First-principles data

| Crystal | Case | Functional | Remark | Harmonic free energy of adsorption at 10 Pa and 200 °C [eV] | Harmonic free energy of adsorption at 10 Pa and 300 °C [eV] | Harmonic free energy of adsorption at 10 Pa and 400 °C [eV] |
|---|---|---|---|---|---|---|
| CH2CHNCCH2 adsorbed on Co/Si-terminated CoSi2(110) | - | r2SCAN+rVV10//rev-vdW-DF2 | the same calculation in rev-vdW-DF2 missed its lab check on binding energies; the surface itself rearranges | -1.80 | -1.47 | -1.13 |
| CH3Cl(ads) on Rh(100) | - | rev-vdW-DF2 | this method missed its lab check on binding energies | 0.44 | 0.65 | 0.86 |
| AlH3 adsorbed on Al/Ru-terminated RuAl(110) | - | optB88-vdW//rev-vdW-DF2 | the same calculation in rev-vdW-DF2 missed its lab check on binding energies | -2.53 | -2.30 | -2.08 |
| Al(iPr-amd)I2 adsorbed on Al/Cu-terminated η2-CuAl(001) (axes b < c < a) | iPr-amd: N,N'-diisopropylacetamidinate | optB88-vdW//rev-vdW-DF2 | the same calculation in rev-vdW-DF2 missed its lab check on binding energies; some starts fell apart, so it may be short-lived | -0.56 | -0.23 | 0.09 |
| Al(CH3)2I adsorbed on Al-terminated D023-ZrAl3(110) | - | optB88-vdW//rev-vdW-DF2 | the same calculation in rev-vdW-DF2 missed its lab check on binding energies; some starts fell apart, so it may be short-lived | -0.02 | 0.27 | 0.55 |
| PF3 adsorbed on the Al-terminated NiAl(100) surface | - | rev-vdW-DF2 | this method missed its lab check on binding energies | -1.13 | -0.89 | -0.65 |
| cyclo-[CH(CH2CH3)CH2CH2CH2CH2] on Al-terminated Ni2Al3(10-11) | - | rev-vdW-DF2 | this method missed its lab check on binding energies | 0.64 | 0.89 | 1.13 |
| CH2CCHCCH/ScSi(010) (Sc/Si-terminated, axis convention c < a < b) | - | optB88-vdW//rev-vdW-DF2 | the same calculation in rev-vdW-DF2 missed its lab check on binding energies | -2.14 | -1.83 | -1.52 |
| adsorbed cyclo[C(CH3)(SiH3)CHCHCHCH] on Si-terminated ZrSi2(021) (lattice setting c < a < b) | - | r2SCAN+rVV10//rev-vdW-DF2 | the same calculation in rev-vdW-DF2 missed its lab check on binding energies | 0.01 | 0.32 | 0.64 |
| cyclo[CH2CH2CH2CH2CH2CH2] surface species on iridium (100) | - | optB88-vdW//rev-vdW-DF2 | the same calculation in rev-vdW-DF2 missed its lab check on binding energies | 0.24 | 0.47 | 0.70 |
| Al(C2H5)2(dmap) adsorbed on Al/Cu-terminated θ-CuAl2(101) | dmap: 1-dimethylamino-2-propoxide | optB88-vdW//rev-vdW-DF2 | the same calculation in rev-vdW-DF2 missed its lab check on binding energies | -0.29 | 0.00 | 0.29 |
| SiCl3N(C(CH3)(NCH(CH3)2))(CH(CH3)2) adsorbed on Ni/Si-terminated NiSi(010) (axes b < a < c) | - | optB88-vdW//rev-vdW-DF2 | the same calculation in rev-vdW-DF2 missed its lab check on binding energies; a lower, chelated state may have been missed | 0.12 | 0.44 | 0.77 |